First-principles data

r²SCAN+rVV10 predicts that antiperovskite Nd3PbN in Pm-3m has a L* of 72, a CIELAB a* (+ red, − green) of 3, a b* (CIELAB color) of 0.00 and a CIE 1976 a,b chroma of 3.
r2SCAN predicts that AuMo<sub>5</sub>Ta<sub>6</sub> in Immm has a L* of 82, a CIELAB a* (+ red, − green) of 0.00, a b* (CIELAB color) of 4 and a CIE 1976 a,b chroma of 4.
r2SCAN gives Sc<sub>6</sub>Ge<sub>2</sub>As<sub>3</sub>Te in C2/m a L* of 69, a CIELAB a* (+ red, − green) of 1, a b* (CIELAB color) of -3 and a CIE 1976 a,b chroma of 3.
r2SCAN gives Zr2FeAg in P4/mmm a L* of 76, a CIELAB a* (+ red, − green) of -2, a b* (CIELAB color) of 4 and a CIE 1976 a,b chroma of 4.
r2SCAN predicts that AgAu2Zn4 in P21/m has a L* of 91, a CIELAB a* (+ red, − green) of -1, a b* (CIELAB color) of 0.00 and a CIE 1976 a,b chroma of 2.
r2SCAN gives Pt<sub>5</sub>Rh<sub>7</sub> in C2/m a L* of 92, a CIELAB a* (+ red, − green) of 0.00, a b* (CIELAB color) of 3 and a CIE 1976 a,b chroma of 3.
r2SCAN predicts that PtNiVNb in Pmmm has a L* of 82, a CIELAB a* (+ red, − green) of 4, a b* (CIELAB color) of 6 and a CIE 1976 a,b chroma of 7.
r2SCAN gives In<sub>2</sub>CuSr in Cmcm a L* of 79, a CIELAB a* (+ red, − green) of -1, a b* (CIELAB color) of -1 and a CIE 1976 a,b chroma of 1.
r2SCAN gives LaSc5Ir4 in P4/mmm a L* of 79, a CIELAB a* (+ red, − green) of 1, a b* (CIELAB color) of 11 and a CIE 1976 a,b chroma of 11.
r2SCAN predicts that AgMnSc<sub>2</sub> in P4/mmm has a L* of 71, a CIELAB a* (+ red, − green) of 5, a b* (CIELAB color) of 7 and a CIE 1976 a,b chroma of 9.
r2SCAN predicts that Al<sub>6</sub>Mg<sub>2</sub>Y in P6/mmm has a L* of 88, a CIELAB a* (+ red, − green) of 0.00, a b* (CIELAB color) of -1 and a CIE 1976 a,b chroma of 1.
r2SCAN predicts that Sn<sub>2</sub>PdLa in Cmcm has a L* of 75, a CIELAB a* (+ red, − green) of 2, a b* (CIELAB color) of 1 and a CIE 1976 a,b chroma of 2.
r²SCAN+rVV10 predicts that La2BiSe in R-3m has a L* of 63, a CIELAB a* (+ red, − green) of -5, a b* (CIELAB color) of -3 and a CIE 1976 a,b chroma of 6.
r2SCAN predicts that Zn<sub>2</sub>PtIr in P4/mmm has a L* of 80, a CIELAB a* (+ red, − green) of 0.00, a b* (CIELAB color) of 4 and a CIE 1976 a,b chroma of 4.
r2SCAN gives In<sub>2</sub>Ni<sub>8</sub>As in P4/mmm a L* of 82, a CIELAB a* (+ red, − green) of 1, a b* (CIELAB color) of 9 and a CIE 1976 a,b chroma of 9.
r2SCAN gives Ba3Rh3Sn in Cmcm a L* of 76, a CIELAB a* (+ red, − green) of 0.00, a b* (CIELAB color) of 1 and a CIE 1976 a,b chroma of 1.